DFT (r2SCAN) run on ScMnSn (P-62m) finished: DOS at the Fermi level (SOC included) = 0.65 per eV per atom
DFT (r2SCAN) run on EuIrIn4 (Pmma) finished: DOS at the Fermi level (SOC included) = 0.56 per eV per atom
DFT (r2SCAN) run on Ir5Sn6Bi (I4mm) finished: DOS at the Fermi level (SOC included) = 0.11 per eV per atom
DFT (r2SCAN) run on SrAuAl (P63/mmc) finished: DOS at the Fermi level (SOC included) = 0.57 per eV per atom
DFT (r2SCAN) run on Ni5PdPt6 (Cmmm) finished: DOS at the Fermi level (SOC included) = 0.94 per eV per atom
DFT (r2SCAN) run on Mo2Rh6Pt (Fmmm) finished: DOS at the Fermi level (SOC included) = 0.95 per eV per atom
DFT (r2SCAN) run on Ce3Hf2ZrP6 (C2/m) finished: DOS at the Fermi level (SOC included) = 0.74 per eV per atom
DFT (r2SCAN) run on Ca2Pd4AuSb3 (P-4m2) finished: DOS at the Fermi level (SOC included) = 0.50 per eV per atom